Q: What does ωB97M-V/SMD//B3LYP-D4 give for the aqueous cleavage of the Si-O bond of Si(OH)3-OB(OH)2 (a cluster model of borosilicate glass) by OH⁻ with N(CH3)4⁺ (3 further explicit waters, etchant at 1 mol/L, its parts already together, associative path) (remark: this method missed its lab check)?
A: The Gibbs energy of the reactant complex relative to the separated reactants (25 °C) is -30.3 kJ/mol, the Gibbs energy of the first transition state relative to the separated reactants (Si-O forms and 2 H transfers, 25 °C) is 25.3 kJ/mol, the Gibbs energy of the intermediate relative to the separated reactants (adduct, 25 °C) is -11.0 kJ/mol, the Gibbs energy of the second transition state relative to the separated reactants (Si-O breaks, 25 °C) is 6.5 kJ/mol and the Gibbs energy of the product complex relative to the separated reactants (25 °C) is -34.3 kJ/mol.

Q: What does ωB97M-V/C-PCM//B3LYP-D4 give for the HOCl + Ge(GeH$_3$)$_4$ reaction yielding HCl + Ge(GeH$_3$)$_3$(OGeH$_3$) in water (undissociated solutes at 1 mol L⁻¹ in pure water, no explicit solvent molecules) (remark: checked against only a few measurements)?
A: The Gibbs energy of reaction at 25 °C is -240.5 kJ/mol.

Q: What does DFT (r2SCAN) give for an O atom (bonded to 2 Ga and 1 Zn; 3.04 Å from the defect) at an O vacancy with one H 2.1 Å away (charge -1; as H on metal; the missing O was bonded to 3 Ga; the metals nearest to the vacant site are Ga at 1.5 Å, Ga at 1.7 Å, Ga at 2.5 Å, Ga at 3.5 Å and Zn at 3.5 Å) in amorphous Ga-Zn oxide (Ga:Zn = 5:1) (remark: not checked against measurements; a learned potential made the glass; metals trap two of the electrons; without the cell's charged background, about 0.2 eV higher per unit of positive charge; with the core hole its sign may differ)?
A: The initial-state O 1s binding-energy shift (relative to its element's mean in the defect-free film) is -0.68 eV and the initial-state O 1s binding-energy shift (relative to the same atom without the defect) is -0.47 eV.

Task: estimate the r2SCAN+rVV10 result for one N2 molecule in amorphous Na2Si2O5 (at one cell's lowest site, centred 2.44 Å from the nearest atom of the undisturbed glass, closest contact N to Na 2.48 Å) (remark: not checked against measurements; a learned potential made the glass).
Answer: solution energy (from the free gas, negative if bound) -0.10 eV and zero-point correction to the solution energy 0.05 eV

Task: estimate the LAK on r2SCAN geometries result for an O atom (bonded to 3 In and 1 Ga; 2.90 Å from the defect) at an O vacancy holding one H (charge +1; as H on metal; the missing O was bonded to 2 In and 1 Ga; nearest metals Ga at 1.9 Å, In at 2.1 Å, In at 2.7 Å, In at 3.3 Å and In at 3.5 Å) in amorphous In-Ga oxide (In:Ga = 2:1) (remark: such values missed their lab check; a learned potential made the glass; the sign means little, as η is near 1).
Answer: quadrupole coupling C_Q of ¹⁷O -1.21 MHz

Q: What does DFT (r2SCAN) give for rhodium silicide (space group P2$_1$3, no. 198) (B20 structure, loaded in tension along [100] under uniaxial stress)?
A: The strain energy (at 1% tensile strain) is 0.9 meV/atom, the strain energy (at 2.5% tensile strain) is 5.1 meV/atom, the strain energy (at 3.8% tensile strain) is 10.9 meV/atom, the strain energy (at 4.4% tensile strain) is 14.3 meV/atom, the strain energy (at 5% tensile strain) is 17.9 meV/atom and the strain energy (at 5.4% tensile strain) is 20.4 meV/atom.

Q: What does r2SCAN+rVV10//rev-vdW-DF2 give for cleavage of nitrogen from surface-bound CH$_2$CH(CH$_2$)N, with CH$_2$CHCH$_2$ and N both staying adsorbed, on NiAl(100) terminated by aluminum (remark: the same calculation in rev-vdW-DF2 missed its lab check)?
A: The activation barrier from the adsorbed reactant is 1.12 eV.

Q: What does RPBE//r2SCAN+rVV10 give for the etch step (*Si)2(*SiCl)SiCl + Cl(g) → (*Si)2SiCl2 + *SiCl• (Cl• breaking the Si-Si dimer bond; biaxially strained by +2%) on Si(100)(2×1)-Cl, one Cl atop each dimer atom (lateral cell area of 1.23 nm²) (remark: not checked against measurements; without the halogen atom's spin-orbit coupling)?
A: The adsorption energy before reaction (negative if bound) is -0.11 eV and the reaction energy (from the separated reactants to the product) is -0.96 eV.

Task: estimate the hybrid DFT (HSE06) result for gallium-site osmium (OsGa) in gallium nitride (charge 0, spin 1/2, about Cs symmetry, nucleus: Ga with 4 N at 1.92 to 1.95 Å, 3.36 Å from the atom with the most spin, mean of 2 alike) (remark: the isotropic part lacks core polarization).
Answer: principal ⁶⁹Ga hyperfine value (smallest in size) 107 MHz, principal ⁶⁹Ga hyperfine value (middle in size) 108 MHz and principal ⁶⁹Ga hyperfine value (largest in size) 122 MHz

Q: What does HSE06 on r2SCAN geometries give for an O atom (bonded to 3 Ga; 2.86 Å from the defect) at an O vacancy holding one H (charge +1; as H on metal; the missing O was bonded to 3 Ga; nearest metals Ga at 1.9 Å, Ga at 2.2 Å, Ga at 2.2 Å, Ga at 3.2 Å and Ga at 3.4 Å) in amorphous Ga2O3 (remark: such values missed their lab check; a learned potential made the glass)?
A: The quadrupole coupling C_Q of ¹⁷O is 5.98 MHz.

Q: What does r2SCAN+rVV10 give for the band of the antisymmetric C-H stretch of CH3 bonded to Mg and Si (mixed with the antisymmetric C-H stretch of CH3 bonded to Si; 2 modes per cell) at the reacting site after the step SiMe3(NMe2) → SiMe3* + NMe2* on bare MgO(100) surface (lateral cell size 1.4 nm²) (remark: such values missed their lab check in r2SCAN+rVV10; the product may have lower forms)?
A: The harmonic wavenumber of the band's lowest mode is 3065 cm-1 and the harmonic wavenumber of the band's highest mode is 3097 cm-1.

Q: What does DFT (r2SCAN) give for interstitial N atom at the (211) twin interface of MoSi$_2$ (C11b) (Γ = 1/0.85 atoms/nm²) (remark: not checked against measurements)?
A: The Rice-Wang change in the work of separation per solute atom (negative if embrittling) (solute left where the cleavage finds it) is -1.40 eV, the change in the work of separation per area (solute left where the cleavage finds it) is -0.26 J/m² and the free-surface segregation energy from an interstitial site in bulk MoSi2 (negative if bound) (solute left where the cleavage finds it) is -3.77 eV.

Task: estimate the PBEsol ΔSCF on r2SCAN geometries result for a pair made of germanium-site aluminum and germanium-site silicon (AlGe–SiGe) in rutile germania (charge -1, atom: Al with 6 O at 1.89 to 1.91 Å, part of the defect) (remark: such values missed their lab check, which had only other elements).
Answer: core-level Al 2p binding-energy shift (relative to Al on Ge's site at charge -1) 0.09 eV

Q: What does DFT (r2SCAN) give for boron-site germanium (GeB) in zirconium diboride (space group P6/mmm, no. 191) (element-rich limits at μ$_i$ = μ$_i$(pure element) or where a vacancy formation energy reaches zero, other compounds neglected) (remark: not checked against measurements; may not be converged with the cell's size)?
A: The solution energy (Zr-rich, Ge from bulk Ge) is 1.62 eV and the solution energy (B-rich, Ge from bulk Ge) is 3.22 eV.

Task: estimate the PBEsol on HSE06 geometries result for silicon-site technetium (TcSi) in 4H-silicon carbide (4H polytype, charge +1, spin 1, on the quasi-cubic site of Si, about C3v symmetry, nucleus: C with 4 Si at 1.89 to 1.92 Å, 3.08 Å from the atom with the most spin).
Answer: isotropic ¹³C hyperfine coupling a -0.74 MHz, axial ¹³C hyperfine coupling b (A∥ = a + 2b) 0.55 MHz and net spin on the atom (in its Voronoi cell) -0.003 electrons

Task: estimate the PBEsol on r2SCAN geometries result for an extra Hf atom in amorphous Si3N4 (charge 0, mean over cells) (remark: not checked against measurements; a learned potential made the glass; the guest binds to a flaw of the glass in some cells; a lower path may be missing).
Answer: barrier to migrate 10 Å from its lowest site 5.48 eV

Task: estimate the r2SCAN molecular dynamics result for one impact of a neutral 5 eV F atom on 1L-MoS$_2$ (incident normally, aimed 0.1 Å from the top Mo atom, path 1.77 Å from an outermost S and 1.80 Å from another outermost S, slab at 0 K, depth is distance below the host's highest atom, negative above it) (remark: one trajectory, not a mean).
Answer: kinetic energy of the slab (at 1.2 fs) 0.00 eV, kinetic energy of the slab (at 9.6 fs) 0.00 eV, kinetic energy of the slab (at 18.1 fs) 0.00 eV, kinetic energy of the slab (at 27.3 fs) 0.08 eV, kinetic energy of the slab (at 48.3 fs) 2.33 eV and kinetic energy of the slab (at 81 fs) 1.85 eV

Task: estimate the RPBE on rescaled r2SCAN geometries result for the V_Rh–S complex in rhodium aluminide (space group Pm$\bar{3}$m, no. 221) (8 Al and 5 Rh around the sulfur atom) (remark: not checked against measurements; the small cell strains the interstitial, raising its energy).
Answer: binding energy of interstitial S to the vacancy (positive if they attract, without zero-point energy) 3.28 eV and binding energy of interstitial S to the vacancy (positive if they attract, with zero-point energy from r2SCAN) 3.33 eV

Q: What does ωB97M-V//ωB97X-D3(BJ) give for gaseous ScH(OiPr)2 (name: hydridodiisopropoxoscandium)?
A: The Sc 3d share of the extra electron's orbital in the relaxed anion is 38 %, the Sc 4s share of the extra electron's orbital in the relaxed anion is 31 %, the share of the extra electron's orbital in the relaxed anion that lies outside the free atoms' occupied shells is 27 % and the root-mean-square radius of the extra electron's orbital in the relaxed anion is 2.3 Å.

Q: What does HSE06 on r2SCAN geometries give for an O atom (bonded to 1 In, 1 Ga and 2 Zn; 3.16 Å from the defect) at an O vacancy with one H 2.1 Å away (charge -1; as H on metal; the missing O was bonded to 1 Ga and 2 Zn; the metals nearest to the vacant site are Ga at 1.5 Å, Zn at 1.6 Å, Zn at 1.9 Å, Ga at 3.3 Å and Zn at 3.4 Å) in a-In–Ga–Zn–O with cation ratio In:Ga:Zn = 1:1:4 (remark: such values missed their lab check; a learned potential made the glass; it may ionize in a larger cell; metals trap two of the electrons, and in HSE06 such forms are almost never as stable as charge +1)?
A: The quadrupole coupling C_Q of ¹⁷O is -2.42 MHz.

Task: estimate the DFT (r2SCAN) result for Ru-for-Ni substitution at the Σ11 (113)[1$\bar{1}$0] symmetric tilt grain boundary in cubic fluorite-type NiSi$_2$ (most compressed Ni substitutional site, solute coverage 1/0.72 nm⁻²) (remark: not checked against measurements).
Answer: segregation energy from a substitutional site in bulk NiSi2 (negative if bound) 0.43 eV

Task: estimate the r2SCAN+rVV10 result for the reaction HBr(g) → Br(surface) + 1/2 H2(g) on initially bare Mo(100), after adsorbing 5.1 Br per nm² (0.79 nm² cell) (remark: this method missed its lab check; r2SCAN+rVV10's magnetism here may be an artefact).
Answer: mean reaction energy (from zero up to this coverage) -2.72 eV

Q: What does r2SCAN+rVV10 give for monoclinic (P21/c) HfO2 with Y on 9.38% of the cation sites and V on 9.38% of the cation sites (stress-free, one quasi-random Hf26Y3V3O64 cell)?
A: The mean static permittivity (at fixed strain) is 21.5, the lowest principal static permittivity (at fixed strain) is 16.9, the middle principal static permittivity (at fixed strain) is 22.9 and the highest principal static permittivity (at fixed strain) is 24.9.

Q: What does ωB97M-V/SMD//B3LYP-D4 give for H$_2$O$_2$-induced Si–Ge bond oxidation with F⁻ participation in aqueous medium for a cluster mimicking SiGe (SiH(OH)$_2$-GeH$_3$) (stepwise oxidation by 1 molar preassociated etchant with 3 added explicit waters) (remark: this method missed its lab check; in ωB97M-V/SMD it lies below a neighboring minimum, so is no barrier from that side)?
A: The Gibbs energy of the second transition state relative to the separated reactants (Si-Ge breaks, 25 °C) is 15.7 kJ/mol.

Q: What does DFT (LDA) give for graphitic-like hexagonal AlN (planarity enforced) with all-Y cation columns along c making up 16.7% of the cation sites (no applied stress or strain, modeled with an Al$_{40}$Y$_8$N$_{48}$ cell) (remark: not checked against measurements)?
A: The energy relative to the wurtzite phase is 257.7 meV per formula unit.

Q: What does binary-encounter-Bethe (BEB) theory on G0W0 levels//ωB97X-D3(BJ) give for gaseous Mo(MeCp) (name: (methylcyclopentadienyl)molybdenum) (remark: not checked against measurements)?
A: The peak total electron-impact ionization cross section is 23.1 Å² and the electron energy at the peak of the ionization cross section is 66 eV.

Q: What does r2SCAN+rVV10 give for an N atom (in C6H18N3Sn; bonded to 2 C and Sn, and to Hf of the surface; one of 2 alike) of the adsorbed product of the step O-H* + Sn(NMe2)4 → O-Sn(NMe2)3* + HNMe2 on hydroxylated ($\bar{1}$11) face of monoclinic-phase HfO$_2$ bearing 2.3 terminal and 2.3 bridging OH groups per square nanometer (surface coverage 0.76 nm⁻²) (remark: the product may have lower forms)?
A: The shortest bond length N-C is 1.47 Å, the longest bond length N-C is 1.49 Å, the bond length N-Sn is 2.13 Å, the bond length N-Hf (to the surface) is 2.45 Å and the height above the adsorbate-free surface's top heavy atom is 0.7 Å.

Task: estimate the r2SCAN+rVV10 result for the reaction Al* + 3 F* + pyridine(g) → Al vacancy + AlF3(py)(g) (py = pyridine) at a top Al atom (originally bonded to 5 F) on amorphous AlF$_3$ (a-AlF$_3$) (lateral cell area of 1.39 nm²) (remark: not checked against measurements; one site of one small amorphous model).
Answer: overall reaction energy per atom removed 2.38 eV

Task: estimate the PBEsol on rescaled r2SCAN geometries result for one additional H atom incorporated in an amorphous Ru$_{72}$B$_{28}$ matrix (no ZPVE, mean of per-cell values) (remark: the same calculation in r2SCAN missed its lab check on diffusion barriers; for H in metallic glasses such barriers are mostly above the measured ones; a learned potential made the glass).
Answer: activation energy of permeation (per atom, from H2 gas) 0.57 eV and activation energy of diffusion 0.76 eV

Q: What does r2SCAN+rVV10 give for the short-circuited Mo(110)/Pca2_1-Hf$_{0.5}$Zr$_{0.5}$O$_2$(001)/Mo(110) heterostructure (8 cation planes thick, ordered alloy, bcc Mo strained to fit the film, abrupt single-domain model, polarization counted from cubic fluorite, with Nb in place of the metal of the electrode's first plane at its top interface, polarized away from the top interface, at the interface that the polarization points toward) (remark: not checked against measurements)?
A: The distance from the film's outermost cations to the electrode's first plane is 2.55 Å, the buckling of the electrode's first plane is 0.36 Å, the Bader charge of the nearer half of the electrode is 0.22 e/nm², the mean Bader charge of the film's outermost O is -1.26 e and the greatest height of the film's O beyond its outermost cations is 1.13 Å.

Task: estimate the LC-ωPBE-D3(BJ)/SMD//B3LYP-D4 result for the aqueous cleavage of the Si-O bond of Si(OH)3-OH by H3PO4 (2 further explicit waters, etchant at 1 mol/L, associative path) (remark: this method missed its lab check; the change with temperature is unreliable).
Answer: log10 of the Eyring rate per bond in s⁻¹ (80 °C, 1 mol/L of etchant) 3.6 and log10 of the Eyring rate per bond in s⁻¹ (160 °C, 1 mol/L of etchant) 3.4

Task: estimate the DFT-PBEsol result for Pca2₁ ZrO$_2$ ((011) film, ε$_{biax}$ = +1%, homogeneous ferroelectric switching, oxygen-crossing path, Pbcm intermediate structure) (remark: the same calculation in r2SCAN+rVV10 missed its lab check; real films switch at far lower fields).
Answer: intrinsic coercive field from the path's steepest slope (forward) 14.3 MV/cm and intrinsic coercive field from the path's steepest slope (backward) 14.3 MV/cm